Crystal	Symmetry	System	Theory	Remark	Result
CuAu-I ordered In0.5Ga0.5As	-	uniaxial strain ε = +3% along [110]	PBE	-	energy relative to the unstrained structure 4.028 meV atom⁻¹; uniaxial stress (+ tensile, − compressive) 1.750 GPa
w-boron nitride	P6_3mc	+0.75% biaxial strain parallel to (0001)	non-SCC DFTB (tight binding)	-	min. optical phonon freq. at Γ (imag. as negative) 459.8 cm^-1
rhombohedral indium gallium aluminum sulfide (InGa2AlS6)	R3	-	HSE06@PBE	-	calculated Eg 1.67 eV
orthorhombic nickel zinc gallium antimonide (Ni3Zn3GaSb)	Amm2	-	SevenNet-l3i5 (machine-learned potential)	without LO-TO splitting	top zone-centre optical mode 240 cm^-1
TiSiO4	Cmmm	on the lattice of SnSiO4	r2SCAN	-	harmonic mean of the directional hole effective masses 1.688 m₀
monoclinic magnesium cobalt tin sulfide (MgCo2Sn2S2)	C2/m	-4.5% biaxial strain parallel to (001)	PET-OMat-S (machine-learned potential)	-	energy relative to the unstrained structure 27.03 meV atom⁻¹; average of the two in-plane principal stresses (tension taken as positive) -6.132 GPa
tetragonal ordered CdSe0.5Te0.5	P-4m2	-	PBEsol	without LO-TO splitting	top zone-centre optical mode 169 cm^-1
ZrNbN2	P4/mmm	-2.4% biaxial strain in the (110) plane	PBE	-	DOS within ~0.2 eV of EF 0.424 states/eV per atom; Fermi velocity averaged over the Fermi surface 8.409 10⁵ m/s; energy relative to the unstrained structure 28.41 meV atom⁻¹; average of the two in-plane principal stresses (tension taken as positive) -17.95 GPa